| crystal | symmetry | system | theory | remark | result |
|---|---|---|---|---|---|
| trigonal Se | - | +1.5% axial strain along [1-100] at fixed cross-section | r2SCAN+D3(BJ) | doubtful: it relaxed to a cell whose proportions differ from the given one's by over 8% | ΔE vs. the undeformed cell 0.369 meV atom⁻¹; applied uniaxial stress (σ > 0 for tension) 0.284 GPa |
| tetragonal SrTaIr | No. 129 | - | MS-B86bl | - | formation energy per atom -0.30 eV atom⁻¹ |
| tetragonal TaRh2Zn | No. 139 | - | GGA-PBEsol | - | lowest optical phonon frequency at Γ (imaginary shown as negative) 133.7 cm⁻¹; phonon-limited in-plane resistivity ρ_ab at room temperature 32.07 uOhm cm; ρ_ph(300 K) along c 5.376 uOhm cm; electron-phonon coupling constant λ 0.233; electron mean free path at room temperature 12.77 nm |
| orthorhombic Sc4BSe3 | No. 65 | - | MACE-MPA-0 (machine-learned potential) | - | lowest optical phonon frequency at Γ (imaginary shown as negative) 97.73 cm⁻¹ |
| W2Mo2SeS7 | P1 | - | r2SCAN+rVV10 | - | CBM effective mass 0.75 m₀ |
| rhombohedral Li2SnGeBr6 | No. 146 | - | WC | - | computed direct gap E_g,dir 2.469 eV |
| rhombohedral La3Au3Bi2SbH3 | No. 146 | - | GGA-PBEsol | - | V/N 20.9 A^3/atom |
| Ta3ZrTi2N6 | P4/mmm | - | PET-OMat-S (machine-learned potential) | - | incompressibility 284 GPa |
| trigonal K3Ta2BiO9 | No. 164 | - | MACE-MPA-0 (machine-learned potential) | - | V/N 13.8 A^3/atom |
| orthorhombic Sc2GaN3 | No. 59 | - | PET-OMAD-S (machine-learned potential) | - | formation energy per atom -1.44 eV atom⁻¹ |
| tetragonal Li2In | No. 139 | - | r²SCAN | - | phonon-limited in-plane resistivity ρ_ab at room temperature 10.03 uOhm cm; ρ_ph(300 K) along c 44.90 uOhm cm; electron-phonon coupling constant λ 0.504; electron mean free path at room temperature 9.259 nm |
| SrMg4InPd2 | Immm | - | SevenNet-0 (machine-learned potential) | - | Debye temperature derived from elastic moduli 218.4 K |
| WNb | Fd-3m | - | r²SCAN | - | DOS near E_F (about ±0.2 eV) 0.687 states/eV per atom; average electron speed at the Fermi level 6.899 10⁵ m/s; direction-averaged ω_p 7.979 eV; orientationally averaged ρλ figure of merit 6.718 10⁻¹⁶ Ω m² |
| Ag2CdGeS2Se2 | Fmm2 | - | AM05 | doubtful: the gap is so narrow that the bands may be crossed or inverted | computed band gap 0.09 eV |
| tetragonal Ta3Pd2 | No. 139 | - | r²SCAN | - | formation energy per atom -0.31 eV atom⁻¹ |
| tetragonal AgZn2InSe4 | No. 121 | - | GGA-PBEsol | - | formation energy per atom -0.51 eV atom⁻¹ |
| Fr2RbBiF6 | Fm-3m | - | HSE | - | V/N 24.6 A^3/atom |
| tetragonal Hf2GaSb3 | No. 115 | cell parameters taken from Hf2SnSb3 | GGA-PBEsol | doubtful | Drude plasma energy ħω_p along the c axis 2.333 eV; ρ × λ parallel to the c axis 46.66 10⁻¹⁶ Ω m² |
| In4NPAs2 | P-42m | - | HSE | - | DOS near E_F (about ±0.2 eV) 0.032 states/eV per atom; Hill shear modulus 33.54 GPa; Hill-averaged Young's modulus 87.40 GPa; elastic constant C11 105.5 GPa; elastic constant C12 58.50 GPa; elastic constant C13 58.03 GPa |
| orthorhombic Ba2WO5 | No. 62 | uniaxial strain ∥ [001]: +2% | GGA-PBEsol | without LO-TO splitting | maximum zone-center phonon frequency (no LO-TO splitting) 828 cm⁻¹ |
| rhombohedral AuAlS2 | No. 166 | +2% biaxial strain in (0001), no Poisson relaxation | r2SCAN0 | - | computed band gap 3.55 eV |
| tetragonal Ta3NbPd4 | No. 139 | - | SevenNet-0 (machine-learned potential) | - | formation energy per atom -0.25 eV atom⁻¹ |
| monoclinic MgZnGe2As4 | No. 7 | - | HSE | - | computed band gap 1.21 eV |
| cubic Cs2SrCdCl6 | No. 225 | - | r²SCAN | - | V/N 32.5 A^3/atom |
| monoclinic Fr3Cs3H2Cl4 | No. 12 | - | PET-MAD-S 1.6 (machine-learned potential) | - | lowest optical phonon frequency at Γ (imaginary shown as negative) 24.04 cm⁻¹ |
| Co2AlNi2 | C2/m | - | SevenNet-0 (machine-learned potential) | - | formation energy per atom -0.26 eV atom⁻¹ |
| orthorhombic La2SeO5 | No. 39 | under 4 GPa pressure | TPSSh | - | computed band gap 4.23 eV |
| orthorhombic Zr2AuZn | No. 65 | - | HSE03 | - | V/N 19.1 A^3/atom |
| RuRhPt2 | P4/mmm | - | GGA-PBEsol | - | formation energy per atom 0.04 eV atom⁻¹ |
| rhombohedral GaAl4Sb2As3 | No. 160 | - | GW (G0W0 from HSE06) | - | computed direct gap E_g,dir 1.175 eV |
| monoclinic Pd2Cl5F3 | No. 8 | (001) biaxial strain, ε = -1.2% | PBE0 | - | computed direct gap E_g,dir 2.062 eV |
| monoclinic Sc6As2PSe3 | No. 12 | - | GGA-PBEsol | - | DOS near E_F (about ±0.4 eV) 0.394 states/eV per atom |